Calculated properties

a mean-field microkinetic model on optB88-vdW//rev-vdW-DF2 (worse than guessing on published processes) run on thermal ALD of rhodium on the (111) surface of Rh from (methylcyclopentadienyl)(1,3-cyclohexadiene)rhodium, then O₂, then CH₃OH, doses: 10 Pa for 2 s then 100 Pa for 10 s then 100 Pa for 10 s, with 5 s purges, chd: 1,3-cyclohexadiene (remark: this model missed its lab check; the model has no sink for the precursor's carbon, so any that stays limits growth; self-limited growth) finished: net growth per cycle (GPC) of Rh at 200 °C = 2.0 atoms/nm², net growth per cycle (GPC) of Rh at 300 °C = 2.4 atoms/nm², net growth per cycle (GPC) of Rh at 400 °C = 1.8 atoms/nm²